crystal, space group, system, method, remark, result
CoCu₂, "P3̄m1, #164", -, PBEsol, -, mean density of states in a window of roughly ±0.2 eV centred on E_F 0.797 states/eV per atom; ⟨v_F⟩ 3.918 10⁵ m/s; near-E_F spin polarization -57.26 %; maximum local spin moment 1.601 μ_B
rock-salt YBi, Fm-3m, "(001) surface, 6.3 Å film", WC, doubtful, mean density of states in a window of roughly ±0.2 eV centred on E_F 0.119 states/eV per atom
N₃NbTa₂, -, "thin film exposing the (101̄0) face, ca. 14 Å thick, in the ordered crystal's own setting, outermost N sites occupied by P", LDA, -, mean density of states in a window of roughly ±0.2 eV centred on E_F 0.357 states/eV per atom
CdO, -, "(001) film, about 7 Å thick, with Mn for the outermost Cd", revPBE, -, mean density of states in a window of roughly ±0.2 eV centred on E_F 0.067 states/eV per atom; near-E_F spin polarization 99.35 %; maximum local spin moment 4.434 μ_B